DFT results

When YSbSe3 [Pnma, No. 62] is calculated with TASK, the theoretical E_g^dir − E_g (TASK) is 0.08 eV.
We ran r2SCAN meta-GGA on ThRhIn [P-62m, No. 189] and found that its modulus of rigidity is 36 GPa and its Young's modulus of elasticity is 97 GPa.
We ran r2SCAN+rVV10 on Y4C7 [P21/c] and found that its formation enthalpy is -0.5 eV/atom.
We ran HSE06 hybrid DFT on Ca2Te3O8 [C2/c, No. 15] and found that its theoretical lowest direct bandgap is 4.94 eV and its bandgap calculated with spin–orbit coupling (SOC) is 4.92 eV.
When Sc6Rh7Ga16 [Fm-3m, No. 225] is calculated with r2SCAN meta-GGA, the surface energy of the most stable facet and termination is 1.18 J/m² and the work function ϕ of the energetically favoured termination of the easiest-to-form crystal face is 4.19 eV.
When ZrMoSi [Pnma, No. 62] is calculated with RPBE, the H adsorption energy (RPBE) is -0.934 eV.
We ran r2SCAN meta-GGA on sillenite Bi12GeO20 (remark: without LO-TO splitting) and found that its highest phonon wavenumber at q = 0 (without LO–TO splitting) is 709 cm-1.
We ran r2SCAN meta-GGA on Fe3Ni4Ga [I4/mmm] and found that its bulk modulus B is 188 GPa.
We ran r2SCAN meta-GGA on Ti at infinite dilution in Hf4N5 [I4/m, No. 87] and found that its ΔH_sol(Ti) is -1.93 eV, its heat of solution of titanium at its solubility limit is 0.46 eV and its Ti-induced volume change per dopant atom is -3.1 Å^3.
We ran r2SCAN, initial state alone on 2H-copper scandium oxide (element: O) and found that its average oxygen 1s XPS binding energy (initial-state estimate) is 528.24 eV and its maximum O 1s BE difference between sites (initial-state estimate) is 0.00 eV.
When Pm6CuS5 [C2/m] is calculated with r2SCAN meta-GGA, the V/N is 23 A^3/atom.
We ran r2SCAN+rVV10 on a (1 0 -1) slab of Sc3Bi2Te [C2/m, No. 12] and found that its WF is 3.7 eV.
We ran r2SCAN meta-GGA on Pb6SiO8 [P63mc] and found that its magnetic moment is 0.0 μB/atom.
We ran r2SCAN meta-GGA on Zn3In2O6 [P1, No. 1] and found that its V/N is 13 A^3/atom.
When TlCdHfF7 [Cmcm, No. 63] is calculated with r2SCAN meta-GGA, the r2SCAN-calculated ε_inf is 2.55.
When a (1 1 0) slab of Ti2TaNb [Fm-3m, No. 225] (slab: large) is calculated with RPBE, the H adsorption energy (RPBE) is -0.985 eV.